OSiO* → SiO* + O* on Rh(111)
functional: harmonic transition-state theory on optB88-vdW//rev-vdW-DF2
remark: the same calculation in rev-vdW-DF2 missed its lab check on barriers
log10 k_fwd (s⁻¹) at 200 °C: 6.4
log10 k_fwd (s⁻¹) at 300 °C: 7.6
log10 k_fwd (s⁻¹) at 400 °C: 8.4
log10 of the reverse rate constant in s⁻¹ at 300 °C, per site at unit coverages: 6.8

splitting of SiBr2N(CH3)2* into N(CH3)2* and SiBr2* on the TaSi2(10-12) surface with silicon as the outermost layer
functional: harmonic transition-state theory on r²SCAN+rVV10//rev-vdW-DF2
remark: the same calculation in rev-vdW-DF2 missed its lab check on barriers
log10 k_fwd (s⁻¹) at 200 °C: 4.6
log10 k_fwd (s⁻¹) at 300 °C: 6.1
log10 k_fwd (s⁻¹) at 400 °C: 7.2
log10 of the reverse rate constant in s⁻¹ at 300 °C, per site at unit coverages: 8.3